WInO$_2$ [C2/m, #12] by DFT (r2SCAN) => Weiss temperature -995 K
CrNiBiO$_5$ [P-1, #2] by hybrid DFT (HSE06) => computed minimum vertical gap between the valence and conduction bands 2.08 eV, computed band gap with SOC 1.98 eV
C4H7AgN2O3 [C2221] by r2SCAN+rVV10 => average Bader charge of Ag 0.58 e, average Bader charge of C 0.90 e, average Bader charge of O -1.26 e, average Bader charge of N -1.23 e, average Bader charge of H 0.29 e
PuNa2CsCl6 [R3, No. 146] by r2SCAN+rVV10 shifted to the HSE06 gap => direct absorption edge (α = 1 μm⁻¹) 6.03 eV, computed optical absorption onset relative to E$_g$ 2.32 eV, direct absorption edge (α = 10 μm⁻¹) 6.26 eV, direct absorption coefficient at 589 nm 0.00 per μm, ideal solar cell efficiency η (thickness L = 0.5 μm, direct absorption) 0.1 %